{"compound": "Fe2Cr4O15", "space_group": "C2", "system": "(111) facet", "method": "r²SCAN+U+rVV10", "surface energy [J/m²]": 0.4}
{"compound": "Nb3O4N2", "space_group": "I4/mcm", "method": "r²SCAN", "net moment [μB per atom]": 0.0}
{"compound": "SnGe2", "space_group": "I41/amd", "method": "r²SCAN", "net moment [μB per atom]": 0.0}
{"compound": "Ti2ZnO", "space_group": "P63/mmc", "method": "r²SCAN", "bulk modulus [GPa]": 155}
{"compound": "Ba8Sn3Sb4O24", "space_group": "Cmmm", "system": "(131) facet", "method": "r²SCAN", "remark": "may be polar", "surface energy [J/m²]": 1.3}
{"compound": "ScMgV2Al3", "space_group": "P-6m2", "method": "r²SCAN", "energy of formation [eV per atom]": -0.2}
{"compound": "TaTeSe", "space_group": "P-3m1", "method": "r²SCAN+rVV10", "energy of formation [eV per atom]": -0.7}
{"compound": "Hf14Ru20Ga11", "space_group": "I4/m", "method": "r²SCAN", "density [g/cm³]": 12.40, "energy above competing phases [meV/atom]": -9, "cohesive energy [eV/atom]": 6.19, "states at Fermi level [per eV per atom]": 0.09}
{"compound": "Zr35TaReAl17C18", "space_group": "P3m1", "method": "r²SCAN", "volume [Å³ per atom]": 17}
{"compound": "Hf2NbC3", "space_group": "P-3m1", "method": "r²SCAN", "net moment [μB per atom]": 0.0}
{"compound": "ReBeCN", "space_group": "P63mc", "method": "r²SCAN", "energy of formation [eV per atom]": -0.2}
{"compound": "PbZr2O6", "space_group": "P21/c", "method": "HSE06", "theoretical band gap [eV]": 3.0}
{"compound": "CaGe", "space_group": "I41/amd", "method": "r²SCAN", "energy of formation [eV per atom]": -0.7}
{"compound": "rhombohedral BiAlO3", "method": "r²SCAN", "theoretical least direct gap [eV]": 3.53}
{"compound": "Cd3O2S", "space_group": "Cc", "method": "HISS", "theoretical band gap by HISS [eV]": 1.76, "theoretical excess of the least direct gap over the band gap by HISS [eV]": 0.00}
{"compound": "CaAgSF", "space_group": "Pccm", "method": "r²SCAN+rVV10", "energy above competing phases [meV/atom]": 12}
{"compound": "HgMnTe3O12", "space_group": "P2", "method": "r²SCAN", "theoretical band gap [eV]": 1.7}
{"compound": "Lu15AgBi16O48", "space_group": "P1", "method": "r²SCANh", "energy of formation [eV per atom]": -2.4}
{"compound": "BaGeF6", "space_group": "R-3m", "method": "HSE06", "theoretical band gap [eV]": 8.6}
{"compound": "Ca2MgCo2Si2", "space_group": "I4/mmm", "method": "r²SCAN+rVV10", "bulk modulus [GPa]": 64}
{"compound": "Mg31BeSe32", "space_group": "P-43m", "system": "element: Be", "method": "r²SCAN, harmonic", "lowest optical phonon at Γ (negative if imaginary) by r2SCAN [cm⁻¹]": 58, "highest phonon at Γ without the LO shift by r2SCAN [cm⁻¹]": 418, "lowest phonon among the waves that double the cell (negative if imaginary) by r2SCAN [cm⁻¹]": 43, "most imaginary phonon (negative, or 0 if there is none) by r2SCAN [cm⁻¹]": 0, "top of the phonon spectrum by r2SCAN [cm⁻¹]": 423, "mean phonon frequency by r2SCAN [cm⁻¹]": 194}
{"compound": "type-I clathrate Ge", "system": "(221) facet", "method": "r²SCAN", "surface energy [J/m²]": 0.9, "measured": "Ge (Fd-3m): surface energy 1.06 J/m² ({111} implied)"}
{"compound": "GeSi", "space_group": "P-6m2", "method": "HSE06", "theoretical band gap [eV]": 0.7, "measured": "Si0.5Ge0.5 (alloy, amorphous): optical gap 1.45 eV (film, hydrogenated a-Si,Ge:H, about 50 at.% Ge, glow discharge, Tauc plot)"}
{"compound": "Rh2FeAl", "space_group": "Fm-3m", "system": "(111) facet", "method": "r²SCAN", "work function [eV]": 4.1}
{"compound": "Mg2CdS3", "space_group": "Fdd2", "method": "r²SCAN", "shear modulus [GPa]": 20, "Young's modulus [GPa]": 53}
{"compound": "Ge2TeSe", "space_group": "R3m", "method": "HSE06", "theoretical band gap [eV]": 0.8}
{"compound": "Na2TiN2", "space_group": "Ibam", "method": "r²SCAN", "net moment [μB per atom]": 0.0}
{"compound": "Zn(OH)Cl", "space_group": "Pbca", "method": "derived from HSE06, and from the study of self-trapping (r²SCAN+rVV10, with the carrier's self-interaction removed), with any spin-orbit correction", "theoretical band gap, with any spin-orbit shift, less the depth of the self-trapped hole's level [eV]": 3.06}
{"compound": "Y15Ga3TeS11", "space_group": "P1", "system": "(-231) facet", "method": "r²SCAN", "remark": "on the first side of (−231), N next to Y, H to Ga and Y", "barrier to splitting adsorbed NH3 in r2SCAN [eV]": 0.87, "energy of NH3's fragments side by side in r2SCAN [eV]": -1.17, "transition-state energy for splitting NH3 in r2SCAN [eV]": -0.17}
{"compound": "BaSrSi2N4", "space_group": "Cmc21", "method": "r²SCAN+rVV10", "volume [Å³ per atom]": 14}
{"compound": "Pa2SnO6", "space_group": "Cmcm", "method": "r²SCAN", "density [g/cm³]": 8.09, "energy above competing phases [meV/atom]": 51, "cohesive energy [eV/atom]": 6.93}
{"compound": "Ra2LaSbO6", "space_group": "Fm-3m", "method": "r²SCAN", "volume [Å³ per atom]": 17}